DFT results

P42/mnm phase of SnO2 containing 1.1×10²¹ niobium atoms per cm³ in place of 4.17% of its tin atoms, neutral dopants on a regular lattice, r2SCAN cell of the dopant-free crystal, SOC off by TASK on r²SCAN geometries (remark: the same calculation in HSE06 missed its lab check; dopant states pin the Fermi level, so the carrier count is an estimate) -> BM shift (undoped host, RBA, same electron density n) 0.316 eV, m*_opt (undoped host, rigid bands, same electron concentration) 0.287 mₑ, unscreened free-carrier plasma energy from rigid filling of the undoped host's conduction bands to the same electron concentration 0.665 eV
C2/m β-Ga2O3 with 8.33% Zr-for-Ga substitution (3.2×10²¹ dopants per cm³), periodic supercell, dopant charge state q = 0, site next to 6 O, undoped r2SCAN cell parameters, SOC not included by TASK on r²SCAN geometries (remark: the same calculation in HSE06 missed its lab check; dopant states pin the Fermi level, so the carrier count is an estimate) -> BM shift (undoped host, RBA, same electron density n) 1.652 eV, m*_opt (undoped host, rigid bands, same electron concentration) 0.561 mₑ, unscreened free-carrier plasma energy from rigid filling of the undoped host's conduction bands to the same electron concentration 2.51 eV
Ga-site-doped InGaZnO4 (R3m, Nb/(Nb + Ga) = 6.25 at.%, N_Nb = 7.7×10²⁰ cm⁻³), Ga/Zn layer-ordered crystal, periodic neutral dopants on Cs sites, pristine r2SCAN cell, no SOC by DFT (r2SCAN) (remark: the same calculation in HSE06 missed its lab check; another form is close in energy, and other methods may prefer it) -> BM shift (undoped host, RBA, same electron density n) 1.005 eV, m*_opt (undoped host, rigid bands, same electron concentration) 0.391 mₑ, unscreened free-carrier plasma energy from rigid filling of the undoped host's conduction bands to the same electron concentration 1.64 eV
InAs (F-43m) with Ge on 3.12% of the In sites (5.6×10²⁰ cm⁻³), periodic array of neutral dopants, at the undoped r2SCAN+rVV10 lattice, no spin-orbit coupling by TASK on r²SCAN geometries (remark: the same calculation in HSE06 missed its lab check; the sampled k-points may miss some valleys) -> optical bandgap increase of the undoped host with as many excess electrons in a homogeneous neutralizing background 1.363 eV, conductivity effective mass of the undoped host with an equal electron concentration in jellium 0.261 mₑ, unscreened ħω_p (undoped host, same electron count, jellium background) 1.71 eV
bulk Ge (Fd-3m) containing Al_Ge defects at a site fraction of 1.85% (8.1×10²⁰ cm⁻³), periodic arrangement of neutral dopant atoms, undoped bulk r2SCAN cell dimensions, without spin-orbit coupling, E_CBM evaluated at L by HSE06 on r²SCAN geometries (remark: this method missed its lab check) -> blue shift of the absorption edge of the undoped host at the same hole concentration in jellium 0.656 eV, Drude effective mass of the pure host with as many valence-band holes on a homogeneous negative background 0.293 mₑ, bare plasma energy of the undoped host with the same number of holes in jellium 1.95 eV
F-43m InAs containing 5.6×10²⁰ cm⁻³ of Cd_In defects (3.12% of In sites), periodically repeated neutral impurity, at the pure host's r2SCAN+rVV10 lattice constants, SOC not included by TASK on r²SCAN geometries (remark: the same calculation in HSE06 missed its lab check) -> absorption-edge blueshift 0.357 eV, hole optical effective mass 0.464 mₑ, ħω_p 1.28 eV
F-43m GaAs containing 3.4×10²⁰ cm⁻³ of Cd_Ga defects (1.56% of Ga sites), neutral dopants on a regular lattice, r2SCAN cell of the dopant-free crystal, SOC off by DFT (r2SCAN) (remark: the same calculation in HSE06 missed its lab check) -> absorption-edge blueshift 0.234 eV, hole optical effective mass 0.418 mₑ, ħω_p 1.06 eV
Zn-site-doped InGaZnO4 (R3m, Sb/(Sb + Zn) = 6.25 at.%, N_Sb = 7.7×10²⁰ cm⁻³), Ga/Zn layer-ordered crystal, periodic neutral dopants on Cs sites, pristine r2SCAN cell, no SOC by LAK on r²SCAN geometries (remark: the same calculation in HSE06 missed its lab check) -> BM shift (undoped host, RBA, same electron density n) 0.979 eV, m*_opt (undoped host, rigid bands, same electron concentration) 0.394 mₑ, unscreened free-carrier plasma energy from rigid filling of the undoped host's conduction bands to the same electron concentration 1.64 eV
R3m InGaZnO4 with 25% of the Zn atoms replaced by Ta (3.1×10²¹ cm⁻³), Ga/Zn layer-ordered crystal, periodic neutral dopants on Cs sites, pristine r2SCAN cell, no SOC by HSE06 on r²SCAN geometries (remark: this method missed its lab check; another form is close in energy, and other methods may prefer it) -> BM shift (undoped host, RBA, same electron density n) 2.753 eV, m*_opt (undoped host, rigid bands, same electron concentration) 0.764 mₑ, unscreened free-carrier plasma energy from rigid filling of the undoped host's conduction bands to the same electron concentration 3.33 eV
InP (F-43m) with Si on 6.25% of the In sites (1.2×10²¹ cm⁻³), periodic array of neutral dopants, at the undoped r2SCAN+rVV10 lattice, no spin-orbit coupling by LAK on r²SCAN geometries (remark: the same calculation in HSE06 missed its lab check; the sampled k-points may miss some valleys) -> optical bandgap increase of the undoped host with as many excess electrons in a homogeneous neutralizing background 0.997 eV, conductivity effective mass of the undoped host with an equal electron concentration in jellium 0.326 mₑ, unscreened ħω_p (undoped host, same electron count, jellium background) 2.28 eV
Zr-doped ZnO (P63mc, 1.39% of Zn sites substituted, 5.9×10²⁰ cm⁻³), neutral dopants on a regular lattice, r2SCAN cell of the dopant-free crystal, SOC off by DFT (r2SCAN) (remark: the same calculation in HSE06 missed its lab check) -> BM shift (undoped host, RBA, same electron density n) 1.353 eV, m*_opt (undoped host, rigid bands, same electron concentration) 0.470 mₑ, unscreened free-carrier plasma energy from rigid filling of the undoped host's conduction bands to the same electron concentration 1.86 eV
GaAs (F-43m) with Mg on 1.56% of the Ga sites (3.4×10²⁰ cm⁻³), periodic array of neutral dopants, at the undoped r2SCAN lattice, no spin-orbit coupling by LAK on r²SCAN geometries (remark: the same calculation in HSE06 missed its lab check) -> absorption-edge blueshift 0.270 eV, hole optical effective mass 0.427 mₑ, ħω_p 1.05 eV
GaAs (F-43m) with Sn on 3.7% of the Ga sites (8.1×10²⁰ cm⁻³), periodic array of neutral dopants, at the undoped r2SCAN lattice, no spin-orbit coupling by HSE06 on r²SCAN geometries (remark: this method missed its lab check; the sampled k-points may miss some valleys) -> optical bandgap increase of the undoped host with as many excess electrons in a homogeneous neutralizing background 0.783 eV, conductivity effective mass of the undoped host with an equal electron concentration in jellium 0.202 mₑ, unscreened ħω_p (undoped host, same electron count, jellium background) 2.36 eV